DFT results

W (No. 229), ordered alloy formed by replacing 1 out of every 16 W atoms with Pb, uncharged W15Pb ordered cell, symmetry Pm-3m, pulled along [100] under uniaxial stress | RPBE (remark: not checked against measurements; earlier instabilities weren't tested) | ideal tensile strength (first peak of the true stress): 19.2 GPa | engineering tensile strain at the peak stress: 16.5 % | change in the ideal tensile strength from the pure host's: -30.1 %
Pt2Si (I4/mmm), in tension along [100], other stresses relaxed | RPBE (remark: the same calculation in r2SCAN missed its lab check; the crystal gives way abruptly) | ideal tensile strength (first peak of the true stress): 13.3 GPa
TiN (No. 225), ordered alloy formed by replacing 1 out of every 8 Ti atoms with Zr, neutral Ti7ZrN8 cell of symmetry Fm-3m, in tension along [100], other stresses relaxed | DFT (PBEsol) (remark: not checked against measurements; earlier instabilities weren't tested; the pure host has one before its peak) | ideal tensile strength (first peak of the true stress): 34.2 GPa | engineering tensile strain at the peak stress: 13.8 % | change in the ideal tensile strength from the pure host's: -3.7 %
AlSb (F-43m), in tension along [110], other stresses relaxed | HSE06 on r2SCAN geometries (remark: the same calculation in r2SCAN missed its lab check; a rough estimate, from a coarse k-mesh) | ideal tensile strength (estimated at r2SCAN's peak strain): 11.3 GPa
fcc Cu with interstitial H at its Σ5 (210)[001] symmetric tilt grain boundary, GB coverage: 1 H/(0.14 nm²), loading: tension along the GB normal, T: 0 K, lateral lattice: fixed, bicrystal: 30 sites, min. width: 3.6 Å, GB spacing: 12 Å | DFT (PBEsol) (remark: not checked against measurements; usually a few % past an instability) | ideal tensile strength (the highest normal stress): 17.0 GPa
Ru (No. 194), ordered alloy formed by replacing 1 out of every 16 Ru atoms with Zn, P-6m2 Ru15Zn cell, zero net charge, [0001] tensile loading, transverse and shear stresses relaxed | r2SCAN meta-GGA (remark: not checked against measurements; run without spin, though a magnetic state lies lower at the highest stress; earlier instabilities weren't tested; the pure host has one before its peak) | ideal tensile strength (first peak of the true stress): 31.4 GPa | engineering tensile strain at the peak stress: 12.5 % | change in the ideal tensile strength from the pure host's: -30.9 %
Re (No. 194), stretched along [0001], otherwise unconstrained | r2SCAN meta-GGA (remark: this method missed its lab check; in r2SCAN the structure is unstable, or nearly so, even before it's strained; earlier instabilities weren't tested) | ideal tensile strength (first peak of the true stress): 57.8 GPa | ratio of the ideal strength to the Young's modulus: 0.097
VN (Fm-3m), in tension along [100], other stresses relaxed | r2SCAN meta-GGA (remark: this method missed its lab check; in r2SCAN the structure is unstable, or nearly so, even before it's strained; run without spin, though a magnetic state lies lower at the highest stress; earlier instabilities weren't tested) | ideal tensile strength (first peak of the true stress): 33.2 GPa | ratio of the ideal strength to the Young's modulus: 0.058